DFT results

At the HSE06, with the vacuum from r²SCAN level, the (010) surface of M'-LuTaO4 shows an electron affinity (EA) from the HSE06 hybrid functional of 3.07 eV and an ionisation potential at the HSE06 level of 8.86 eV.